{"compound": "MoRuIrO6", "space_group": "P3m1", "method": "PET-OMat-S (machine-learned potential)", "compression modulus [GPa]": 268}
{"compound": "Mg2SnPbSe4", "space_group": "R3m, rhombohedral", "method": "PET-OMat-S (machine-learned potential)", "compression modulus [GPa]": 52}
{"compound": "Co5Al7", "space_group": "Amm2", "method": "MACE-MPA-0 (machine-learned potential)", "compression modulus [GPa]": 135}
{"compound": "Ti3Pt", "space_group": "Pm-3n", "method": "DFT (PBEsol)", "compression modulus [GPa]": 172}
{"compound": "ordered Mg1.5Zn0.5PbS2Se", "space_group": "P1, triclinic", "method": "PET-OMAD-S (machine-learned potential)", "compression modulus [GPa]": 47}
{"compound": "Zr4AgC2Bi", "space_group": "P-6m2, hexagonal", "method": "MACE-MPA-0 (machine-learned potential)", "compression modulus [GPa]": 118}
{"compound": "B2 uranium arsenide", "method": "DFT (r2SCAN)", "compression modulus [GPa]": 102, "experiment": "bulk modulus 121.6 GPa (8-coordinate, high-pressure phase)"}
{"compound": "InGa4Al2P7", "space_group": "R3m", "method": "SevenNet-0 (machine-learned potential)", "compression modulus [GPa]": 73}
{"compound": "Ga2NbTiAs2", "space_group": "P4mm, tetragonal", "system": "on the lattice of TiNbSi2As2", "method": "hybrid DFT (HSE06)", "compression modulus [GPa]": 172}
{"compound": "ScGa3Al2N6", "space_group": "C222", "method": "DFT (r2SCAN)", "compression modulus [GPa]": 190}
{"compound": "CoFeMn14", "space_group": "P4/mmm, tetragonal", "method": "MACE-MPA-0 (machine-learned potential)", "compression modulus [GPa]": 143}
{"compound": "Ca2SrBaP2O", "space_group": "I4mm, tetragonal", "method": "MACE-MPA-0+D3(BJ) (machine-learned potential)", "compression modulus [GPa]": 60}
{"compound": "Ti3VN4", "space_group": "Cmmm", "method": "PET-OMAD-S (machine-learned potential)", "compression modulus [GPa]": 275}
{"compound": "WZr2C2", "space_group": "P4/mbm, tetragonal", "method": "PET-MAD-S 1.6 (machine-learned potential)", "compression modulus [GPa]": 205}
{"compound": "HfTiAl", "space_group": "P63/mmc", "method": "hybrid DFT (HSE06)", "compression modulus [GPa]": 120}
{"compound": "BiCuLi2S4", "space_group": "I-42m, tetragonal", "method": "MACE-MPA-0 (machine-learned potential)", "compression modulus [GPa]": 39}
{"compound": "Ag2Lu", "space_group": "P6/mmm, hexagonal", "method": "hybrid DFT (HSE06)", "compression modulus [GPa]": 71}
{"compound": "CuNi6Os", "space_group": "P4/mmm, tetragonal", "method": "MACE-MPA-0 (machine-learned potential)", "compression modulus [GPa]": 210}
{"compound": "CdSrGe2As4", "space_group": "P1, triclinic", "method": "PET-OMat-S (machine-learned potential)", "compression modulus [GPa]": 38}
{"compound": "Al2SiO5", "space_group": "Cmcm", "method": "DFT (PBEsol)", "compression modulus [GPa]": 222, "experiment": "Al2SiO5 (sillimanite, Pnma): bulk modulus 170.8 GPa (298 K, adiabatic, isotropic average)"}
{"compound": "AlRe2V3", "space_group": "P4/mmm, tetragonal", "method": "PET-OMat-S (machine-learned potential)", "compression modulus [GPa]": 212}
{"compound": "Cd2Hf7O16", "space_group": "R-3", "method": "SevenNet-0 (machine-learned potential)", "compression modulus [GPa]": 178}
{"compound": "trinickel aluminide (Ni3Al)", "space_group": "Cmmm, orthorhombic", "method": "EAM (force field)", "compression modulus [GPa]": 200, "experiment": "Ni3Al (Pm-3m): bulk modulus 179 GPa (from single-crystal elastic moduli)"}
{"compound": "Pd3Au", "space_group": "Cmmm, orthorhombic", "method": "DFT (r2SCAN)", "compression modulus [GPa]": 176}